{"formula": "Co₂B₂O₅ (cobalt pyroborate)", "sg": "C2, monoclinic", "xc": "r2SCAN+U", "magnetic moment [μB per atom]": 0.00}
{"formula": "NaO₄Rh₂", "sg": "Fd3̄m, cubic", "xc": "r²SCAN", "remark": "the magnetic order is undecided", "magnetic moment [μB per atom]": 0.14}
{"formula": "MnTcO3", "sg": "R-3", "xc": "r²SCAN", "magnetic moment [μB per atom]": 0.40}
{"formula": "K₂MgS₄Si", "sg": "I4̄, tetragonal", "xc": "HSEsol", "magnetic moment [μB per atom]": 0.00}
{"formula": "hexagonal tungsten disulfide", "xc": "r²SCAN", "magnetic moment [μB per atom]": 0.00}
{"formula": "CdO₆Sr₂U", "sg": "P2₁/c, monoclinic", "xc": "HSE06", "magnetic moment [μB per atom]": 0.00}
{"formula": "BaMg₂Zn₂", "sg": "I4/mmm, tetragonal", "xc": "r²SCAN", "magnetic moment [μB per atom]": 0.00}
{"formula": "C₂CaF₂O₄", "sg": "Fdd2, orthorhombic", "xc": "PBE", "magnetic moment [μB per atom]": 0.00}
{"formula": "AgF₉Xe", "sg": "I4/m, tetragonal", "xc": "r2SCAN+D4", "magnetic moment [μB per atom]": 0.00}
{"formula": "HNaSe₂V₂", "sg": "C2/m, monoclinic", "xc": "r2SCAN+rVV10", "magnetic moment [μB per atom]": 0.00}
{"formula": "LaP₂Ru₂", "sg": "I4/mmm, tetragonal", "xc": "PBE", "magnetic moment [μB per atom]": 0.00}
{"formula": "BaN₂O₂Si₂", "sg": "Cmc2₁, orthorhombic", "xc": "PBE", "magnetic moment [μB per atom]": 0.00}
{"formula": "CaMnN", "sg": "P4₂/mmc, tetragonal", "xc": "r²SCAN", "magnetic moment [μB per atom]": 0.00}
{"formula": "Ti2PbCBi2", "sg": "P63/mmc", "xc": "r²SCAN", "magnetic moment [μB per atom]": 0.00}
{"formula": "ClCrLaO₄", "sg": "C2/m, monoclinic", "xc": "r²SCAN", "magnetic moment [μB per atom]": 0.00}
{"formula": "H₁₂K₂N₆Sn", "sg": "R3̄, rhombohedral", "xc": "r²SCAN", "magnetic moment [μB per atom]": 0.00}